Calculated properties

## BaPdGe3 [I4mm], neutral vacant barium site (Va_{Ba}), Ba-rich
r2SCAN results
unrelaxed defect formation energy: 4.02 eV
change in net magnetic moment: 0.0 μ_B

## CsAuO [I4/mmm], neutral vacant gold site (Va_{Au}), Au-rich
r²SCAN+rVV10 results
unrelaxed defect formation energy: 1.58 eV
change in net magnetic moment: 1 μ_B

## ScFe4P2 [P42/mnm], neutral vacant phosphorus site (Va_{P}), P-rich
r2SCAN results
unrelaxed defect formation energy: 3.56 eV
change in net magnetic moment: -0.2 μ_B

## Ta2NbRh9 [P4/mmm], neutral vacant rhodium site (Va_{Rh}), Wyckoff position 1c at (0.5, 0.5, 0), Rh-rich limit
r2SCAN results
unrelaxed defect formation energy: 2.96 eV
change in net magnetic moment: 0.0 μ_B

## Sr11In3Al4 [Fm-3m], neutral vacant indium site (Va_{In}), In-rich
r2SCAN results
unrelaxed defect formation energy: 1.64 eV
change in net magnetic moment: 1.1 μ_B

## Zr3Al3C5 [P63/mmc], neutral vacant zirconium site (Va_{Zr}), under Zr-rich growth conditions, lattice site 4f (1/3, 2/3, 0.6)
r2SCAN results
unrelaxed defect formation energy: 8.32 eV
change in net magnetic moment: 0.0 μ_B

## SrCaMgAs2 [Cmc21], neutral Sr vacancy, Sr-rich
r²SCAN+rVV10 results
unrelaxed defect formation energy: 5.27 eV
change in net magnetic moment: 0.0 μ_B

## Sc5Sb3S [P63/mcm], neutral vacant scandium site (Va_{Sc}), under Sc-rich growth conditions, lattice site 4d (1/3, 2/3, 0)
r2SCAN results
unrelaxed defect formation energy: 1.39 eV
change in net magnetic moment: 1.4 μ_B

## Y2MgSe4 [Fd-3m], neutral vacant selenium site (Va_{Se}), Se-rich
r²SCAN+rVV10 results
unrelaxed defect formation energy: 4.91 eV
change in net magnetic moment: 0.0 μ_B

## LaCrGe3 [P63/mmc], neutral vacant chromium site (Va_{Cr}), Cr-rich
r2SCAN results
unrelaxed defect formation energy: 1.00 eV
change in net magnetic moment: 2.8 μ_B

## C15 Laves phase BaPt2, neutral vacant platinum site (Va_{Pt}), Pt-rich
r2SCAN results
unrelaxed defect formation energy: 1.75 eV
change in net magnetic moment: 0.0 μ_B

## Nb4Cr2Si5 [Ibam], neutral Si vacancy, site 8j at 0.08 0.57 0, Si-rich
r2SCAN results
unrelaxed defect formation energy: 2.38 eV
change in net magnetic moment: 0.0 μ_B

## Sc3MnAl3Si2 [P-62m], neutral vacant manganese site (Va_{Mn}), Mn-rich
r2SCAN results
unrelaxed defect formation energy: 1.33 eV
change in net magnetic moment: 2.7 μ_B

## Mg2Rh5ZnB2 [P4/mbm], neutral vacant rhodium site (Va_{Rh}), 8j, frac. coords. 0.07 0.22 0.5, μ_Rh at the Rh-rich limit
r2SCAN results
unrelaxed defect formation energy: 2.30 eV
change in net magnetic moment: 0.0 μ_B

## YBO2Se [Cmc21], neutral vacant oxygen site (Va_{O}), lattice site 4a (0 0.03 0.08), μ_O at the O-rich limit
r2SCAN results
unrelaxed defect formation energy: 7.12 eV
change in net magnetic moment: 0.0 μ_B

## YAlGeO5 [Pbam], neutral vacant yttrium site (Va_{Y}), Y-rich
r2SCAN results
unrelaxed defect formation energy: 16.34 eV
change in net magnetic moment: 1 μ_B